Simulation summary

Calculations on the reaction CF* → C* + F* on Pt(111) with non-spin-polarized r²SCAN+rVV10//rev-vdW-DF2 in VASP (remark: the same calculation in rev-vdW-DF2 missed its lab check; these minima needn't be the lowest) yield an E<sub>TS</sub> − E<sub>min</sub>, with min the local minimum just before the transition state of 1.776 eV and an E<sub>a</sub>,rev from the local minimum directly following the TS of 0.426 eV.
Calculations on the reaction Mo(N(CH3)2)(NH2)* → Mo(N(CH3)2)* + NH2* on β-Mo2N(001) with non-spin-polarized r²SCAN+rVV10//rev-vdW-DF2 in VASP (remark: the same calculation in rev-vdW-DF2 missed its lab check; these minima needn't be the lowest) yield an E<sub>TS</sub> − E<sub>min</sub>, with min the local minimum just before the transition state of 1.072 eV and an E<sub>a</sub>,rev from the local minimum directly following the TS of 0.165 eV.
Calculations on CHNH<sub>2</sub>* decomposition to CNH<sub>2</sub>* + H* on NiAl(100) with non-spin-polarized r²SCAN+rVV10//rev-vdW-DF2 in VASP (remark: the same calculation in rev-vdW-DF2 missed its lab check; these minima needn't be the lowest) yield an E<sub>TS</sub> − E<sub>min</sub>, with min the local minimum just before the transition state of 1.483 eV and an E<sub>a</sub>,rev from the local minimum directly following the TS of 0.725 eV.
Calculations on the reaction CH2N* → HCN* + H* on NiSi(010) with non-spin-polarized r²SCAN+rVV10//rev-vdW-DF2 in VASP (remark: the same calculation in rev-vdW-DF2 missed its lab check; these minima needn't be the lowest) yield an E<sub>TS</sub> − E<sub>min</sub>, with min the local minimum just before the transition state of 0.138 eV and an E<sub>a</sub>,rev from the local minimum directly following the TS of 0.260 eV.